Computed values

[r²SCAN] Zr₄ZnSb [P4/mcc], (101) face, d_slab = 8.6 Å: mean nearest-neighbour (NN) spacing = 2.833 Å, slab thickness d between the centres of the outermost atoms = 7.380 Å, minimum distance between any two atoms = 2.656 Å
[HSE06] potassium nitrite [P2₁/c], (001) face, d_slab = 13.4 Å: mean nearest-neighbour (NN) spacing = 1.623 Å, slab thickness d between the centres of the outermost atoms = 12.00 Å, minimum distance between any two atoms = 1.235 Å
[GGA-PBEsol] Mg₃Zr₄, thin (101)-oriented layer, ~9 Å slab cut parallel to {771} of the cubic parent structure, with Cd occupying the outermost Mg sites: mean nearest-neighbour (NN) spacing = 2.939 Å, thickness excluding van der Waals radii = 8.179 Å, nearest-neighbour distance from a substitution site to the rest of the slab = 2.920 Å
[HSE06] CoGeTe [Pbca], (001) face, d_slab = 11.0 Å: mean nearest-neighbour (NN) spacing = 2.381 Å, slab thickness d between the centres of the outermost atoms = 9.424 Å, minimum distance between any two atoms = 2.269 Å
[GGA-PBEsol] Mn2Rh3Sb [P-3m1], (10-10) surface, 15.0 Å film: mean nearest-neighbour (NN) spacing = 2.552 Å, slab thickness d between the centres of the outermost atoms = 13.63 Å, minimum distance between any two atoms = 2.405 Å
[r²SCAN] Ag3Cu2 [P4/nmm], (101) surface, 11.2 Å film: mean nearest-neighbour (NN) spacing = 2.639 Å, slab thickness d between the centres of the outermost atoms = 10.90 Å, minimum distance between any two atoms = 2.397 Å
[r²SCAN] Z-phase TaCrN [P4/nmm], (110) surface, 8.5 Å film: mean nearest-neighbour (NN) spacing = 2.074 Å, slab thickness d between the centres of the outermost atoms = 6.705 Å, minimum distance between any two atoms = 2.047 Å
[r²SCAN] ZrTiSn [I4/mmm], (100) face, d_slab = 7.9 Å: mean nearest-neighbour (NN) spacing = 2.865 Å, slab thickness d between the centres of the outermost atoms = 6.544 Å, minimum distance between any two atoms = 2.702 Å